We ran PET-MAD, harmonic, on a structure that the potential relaxed and DFT didn't on NbSc3N4 in P6_3/mmc, no. 194 and found that its lowest optical phonon at Γ (negative if imaginary) by a learned potential is 84 cm⁻¹, its highest phonon at Γ without the LO shift by a learned potential is 682 cm⁻¹, its lowest phonon among the waves that double the cell (negative if imaginary) by a learned potential is 45 cm⁻¹, its most imaginary phonon (negative, or 0 if there is none) by a learned potential is 0 cm⁻¹, its top of the phonon spectrum by a learned potential is 682 cm⁻¹ and its mean phonon frequency by a learned potential is 391 cm⁻¹. We ran PET-MAD, harmonic, on a structure that the potential relaxed and DFT didn't on HfCrBaO6 in P-1, no. 2 and found that its lowest optical phonon at Γ (negative if imaginary) by a learned potential is 17 cm⁻¹, its highest phonon at Γ without the LO shift by a learned potential is 963 cm⁻¹, its lowest phonon among the waves that double the cell (negative if imaginary) by a learned potential is 8 cm⁻¹, its most imaginary phonon (negative, or 0 if there is none) by a learned potential is 0 cm⁻¹, its top of the phonon spectrum by a learned potential is 980 cm⁻¹ and its mean phonon frequency by a learned potential is 364 cm⁻¹. We ran PET-MAD, harmonic, on a structure that the potential relaxed and DFT didn't on SnSr3OS4 in I-43m, no. 217 and found that its lowest optical phonon at Γ (negative if imaginary) by a learned potential is 69 cm⁻¹, its highest phonon at Γ without the LO shift by a learned potential is 1131 cm⁻¹, its lowest phonon among the waves that double the cell (negative if imaginary) by a learned potential is 49 cm⁻¹, its most imaginary phonon (negative, or 0 if there is none) by a learned potential is 0 cm⁻¹, its top of the phonon spectrum by a learned potential is 1132 cm⁻¹ and its mean phonon frequency by a learned potential is 206 cm⁻¹. We ran PET-MAD, harmonic, on a structure that the potential relaxed and DFT didn't on BaSrGa2Se5 in Pbca and found that its lowest optical phonon at Γ (negative if imaginary) by a learned potential is 40 cm⁻¹, its highest phonon at Γ without the LO shift by a learned potential is 286 cm⁻¹, its lowest phonon among the waves that double the cell (negative if imaginary) by a learned potential is 37 cm⁻¹, its most imaginary phonon (negative, or 0 if there is none) by a learned potential is 0 cm⁻¹, its top of the phonon spectrum by a learned potential is 286 cm⁻¹ and its mean phonon frequency by a learned potential is 134 cm⁻¹. When ZrRhTe4 in Pmn2_1, no. 31 is calculated with PET-MAD, harmonic, on a structure that the potential relaxed and DFT didn't, the lowest optical phonon at Γ (negative if imaginary) by a learned potential is 16 cm⁻¹, the highest phonon at Γ without the LO shift by a learned potential is 221 cm⁻¹, the lowest phonon among the waves that double the cell (negative if imaginary) by a learned potential is 11 cm⁻¹, the most imaginary phonon (negative, or 0 if there is none) by a learned potential is 0 cm⁻¹, the top of the phonon spectrum by a learned potential is 224 cm⁻¹ and the mean phonon frequency by a learned potential is 125 cm⁻¹. We ran PET-OMat, harmonic, on a structure that the potential relaxed and DFT didn't on V2RuO7 in C2/m, no. 12 and found that its lowest optical phonon at Γ (negative if imaginary) by a learned potential is 145 cm⁻¹, its highest phonon at Γ without the LO shift by a learned potential is 920 cm⁻¹, its lowest phonon among the waves that double the cell (negative if imaginary) by a learned potential is 37 cm⁻¹, its most imaginary phonon (negative, or 0 if there is none) by a learned potential is 0 cm⁻¹, its top of the phonon spectrum by a learned potential is 935 cm⁻¹ and its mean phonon frequency by a learned potential is 415 cm⁻¹. When Si2Bi2Se in P2/m, no. 10 is calculated with PET-MAD, harmonic, on a structure that the potential relaxed and DFT didn't, the lowest optical phonon at Γ (negative if imaginary) by a learned potential is 4 cm⁻¹, the highest phonon at Γ without the LO shift by a learned potential is 517 cm⁻¹, the lowest phonon among the waves that double the cell (negative if imaginary) by a learned potential is 2 cm⁻¹, the most imaginary phonon (negative, or 0 if there is none) by a learned potential is 0 cm⁻¹, the top of the phonon spectrum by a learned potential is 517 cm⁻¹ and the mean phonon frequency by a learned potential is 182 cm⁻¹. When CuSi2 in Cmcm, no. 63 is calculated with PET-MAD, harmonic, on a structure that the potential relaxed and DFT didn't, the lowest optical phonon at Γ (negative if imaginary) by a learned potential is 16 cm⁻¹, the highest phonon at Γ without the LO shift by a learned potential is 515 cm⁻¹, the lowest phonon among the waves that double the cell (negative if imaginary) by a learned potential is -17 cm⁻¹, the most imaginary phonon (negative, or 0 if there is none) by a learned potential is -17 cm⁻¹ and the top of the phonon spectrum by a learned potential is 515 cm⁻¹. We ran PET-OMat, harmonic, on a structure that the potential relaxed and DFT didn't on IrCoTi4 in F-43m, no. 216 and found that its lowest optical phonon at Γ (negative if imaginary) by a learned potential is 82 cm⁻¹, its highest phonon at Γ without the LO shift by a learned potential is 281 cm⁻¹, its lowest phonon among the waves that double the cell (negative if imaginary) by a learned potential is 54 cm⁻¹, its most imaginary phonon (negative, or 0 if there is none) by a learned potential is 0 cm⁻¹, its top of the phonon spectrum by a learned potential is 291 cm⁻¹ and its mean phonon frequency by a learned potential is 177 cm⁻¹. We ran PET-MAD, harmonic, on a structure that the potential relaxed and DFT didn't on Bi2ZrO5 in Pnma and found that its lowest optical phonon at Γ (negative if imaginary) by a learned potential is 31 cm⁻¹, its highest phonon at Γ without the LO shift by a learned potential is 798 cm⁻¹, its lowest phonon among the waves that double the cell (negative if imaginary) by a learned potential is 18 cm⁻¹ and its top of the phonon spectrum by a learned potential is 798 cm⁻¹. When Ga2O5Se in P-1, no. 2 is calculated with PET-MAD, harmonic, on a structure that the potential relaxed and DFT didn't, the lowest optical phonon at Γ (negative if imaginary) by a learned potential is 50 cm⁻¹, the highest phonon at Γ without the LO shift by a learned potential is 850 cm⁻¹, the lowest phonon among the waves that double the cell (negative if imaginary) by a learned potential is 36 cm⁻¹, the most imaginary phonon (negative, or 0 if there is none) by a learned potential is 0 cm⁻¹, the top of the phonon spectrum by a learned potential is 877 cm⁻¹ and the mean phonon frequency by a learned potential is 375 cm⁻¹. We ran PET-MAD, harmonic, on a structure that the potential relaxed and DFT didn't on AlSi3N5 in P2_1/m, no. 11 and found that its lowest optical phonon at Γ (negative if imaginary) by a learned potential is 48 cm⁻¹, its highest phonon at Γ without the LO shift by a learned potential is 1070 cm⁻¹, its lowest phonon among the waves that double the cell (negative if imaginary) by a learned potential is 24 cm⁻¹, its most imaginary phonon (negative, or 0 if there is none) by a learned potential is 0 cm⁻¹, its top of the phonon spectrum by a learned potential is 1096 cm⁻¹ and its mean phonon frequency by a learned potential is 590 cm⁻¹. We ran PET-MAD, harmonic, on a structure that the potential relaxed and DFT didn't on Cu4SO4Te in P4/n, no. 85 and found that its lowest optical phonon at Γ (negative if imaginary) by a learned potential is 48 cm⁻¹, its highest phonon at Γ without the LO shift by a learned potential is 1099 cm⁻¹, its lowest phonon among the waves that double the cell (negative if imaginary) by a learned potential is 31 cm⁻¹, its most imaginary phonon (negative, or 0 if there is none) by a learned potential is 0 cm⁻¹, its top of the phonon spectrum by a learned potential is 1117 cm⁻¹ and its mean phonon frequency by a learned potential is 329 cm⁻¹. We ran a learned potential, harmonic, on a structure that the potential relaxed and DFT didn't on Bi2O3 in Pna2_1, no. 33 and found that its lowest optical phonon at Γ (negative if imaginary) by a learned potential is 21 cm⁻¹, its highest phonon at Γ without the LO shift by a learned potential is 581 cm⁻¹, its lowest phonon among the waves that double the cell (negative if imaginary) by a learned potential is -22 cm⁻¹, its most imaginary phonon (negative, or 0 if there is none) by a learned potential is -22 cm⁻¹ and its top of the phonon spectrum by a learned potential is 593 cm⁻¹. We ran PET-OMat, harmonic, on a structure that the potential relaxed and DFT didn't on CoMnAsF in P4mm, no. 99 and found that its lowest optical phonon at Γ (negative if imaginary) by a learned potential is -63 cm⁻¹, its highest phonon at Γ without the LO shift by a learned potential is 542 cm⁻¹ and its top of the phonon spectrum by a learned potential is 542 cm⁻¹. When In2ZnSiN4 in Pc, no. 7 is calculated with PET-MAD, harmonic, on a structure that the potential relaxed and DFT didn't, the lowest optical phonon at Γ (negative if imaginary) by a learned potential is 103 cm⁻¹, the highest phonon at Γ without the LO shift by a learned potential is 804 cm⁻¹, the lowest phonon among the waves that double the cell (negative if imaginary) by a learned potential is 74 cm⁻¹, the most imaginary phonon (negative, or 0 if there is none) by a learned potential is 0 cm⁻¹, the top of the phonon spectrum by a learned potential is 854 cm⁻¹ and the mean phonon frequency by a learned potential is 411 cm⁻¹. When WTaAuTe5 in P2/m, no. 10 is calculated with PET-MAD, harmonic, on a structure that the potential relaxed and DFT didn't, the lowest optical phonon at Γ (negative if imaginary) by a learned potential is 7 cm⁻¹, the highest phonon at Γ without the LO shift by a learned potential is 216 cm⁻¹, the lowest phonon among the waves that double the cell (negative if imaginary) by a learned potential is -84 cm⁻¹, the most imaginary phonon (negative, or 0 if there is none) by a learned potential is -84 cm⁻¹ and the top of the phonon spectrum by a learned potential is 216 cm⁻¹. We ran PET-MAD, harmonic, on a structure that the potential relaxed and DFT didn't on GaInS in P-3m1, no. 164 and found that its lowest optical phonon at Γ (negative if imaginary) by a learned potential is 2 cm⁻¹, its highest phonon at Γ without the LO shift by a learned potential is 362 cm⁻¹, its lowest phonon among the waves that double the cell (negative if imaginary) by a learned potential is -36 cm⁻¹, its most imaginary phonon (negative, or 0 if there is none) by a learned potential is -36 cm⁻¹ and its top of the phonon spectrum by a learned potential is 379 cm⁻¹. When TiZr2N4 in Pbam, no. 55 is calculated with PET-MAD, harmonic, on a structure that the potential relaxed and DFT didn't, the lowest optical phonon at Γ (negative if imaginary) by a learned potential is -132 cm⁻¹, the highest phonon at Γ without the LO shift by a learned potential is 728 cm⁻¹, the lowest phonon among the waves that double the cell (negative if imaginary) by a learned potential is -154 cm⁻¹, the most imaginary phonon (negative, or 0 if there is none) by a learned potential is -154 cm⁻¹ and the top of the phonon spectrum by a learned potential is 755 cm⁻¹. We ran PET-OMat, harmonic, on a structure that the potential relaxed and DFT didn't on Mo2NiO7 in C2/c, no. 15 and found that its lowest optical phonon at Γ (negative if imaginary) by a learned potential is 102 cm⁻¹, its highest phonon at Γ without the LO shift by a learned potential is 894 cm⁻¹, its lowest phonon among the waves that double the cell (negative if imaginary) by a learned potential is 58 cm⁻¹, its most imaginary phonon (negative, or 0 if there is none) by a learned potential is 0 cm⁻¹, its top of the phonon spectrum by a learned potential is 919 cm⁻¹ and its mean phonon frequency by a learned potential is 374 cm⁻¹. We ran a learned potential, harmonic, on a structure that the potential relaxed and DFT didn't on TiNa3CsS4 in P-43m, no. 215 and found that its lowest optical phonon at Γ (negative if imaginary) by a learned potential is 55 cm⁻¹, its highest phonon at Γ without the LO shift by a learned potential is 431 cm⁻¹, its lowest phonon among the waves that double the cell (negative if imaginary) by a learned potential is 14 cm⁻¹, its most imaginary phonon (negative, or 0 if there is none) by a learned potential is 0 cm⁻¹, its top of the phonon spectrum by a learned potential is 461 cm⁻¹ and its mean phonon frequency by a learned potential is 185 cm⁻¹. We ran PET-MAD, harmonic, on a structure that the potential relaxed and DFT didn't on YPd3Bi3 in P3m1 and found that its lowest optical phonon at Γ (negative if imaginary) by a learned potential is 5 cm⁻¹, its highest phonon at Γ without the LO shift by a learned potential is 224 cm⁻¹, its lowest phonon among the waves that double the cell (negative if imaginary) by a learned potential is -33 cm⁻¹, its most imaginary phonon (negative, or 0 if there is none) by a learned potential is -33 cm⁻¹ and its top of the phonon spectrum by a learned potential is 224 cm⁻¹. When PtMgLa2Se5 in Pnma, no. 62 is calculated with PET-MAD, harmonic, on a structure that the potential relaxed and DFT didn't, the lowest optical phonon at Γ (negative if imaginary) by a learned potential is 24 cm⁻¹, the highest phonon at Γ without the LO shift by a learned potential is 256 cm⁻¹, the lowest phonon among the waves that double the cell (negative if imaginary) by a learned potential is 14 cm⁻¹, the most imaginary phonon (negative, or 0 if there is none) by a learned potential is 0 cm⁻¹, the top of the phonon spectrum by a learned potential is 258 cm⁻¹ and the mean phonon frequency by a learned potential is 131 cm⁻¹. We ran PET-MAD, harmonic, on a structure that the potential relaxed and DFT didn't on Ti2GeO5 in P2_1/c, no. 14 and found that its lowest optical phonon at Γ (negative if imaginary) by a learned potential is 59 cm⁻¹, its highest phonon at Γ without the LO shift by a learned potential is 780 cm⁻¹, its lowest phonon among the waves that double the cell (negative if imaginary) by a learned potential is 21 cm⁻¹ and its top of the phonon spectrum by a learned potential is 811 cm⁻¹.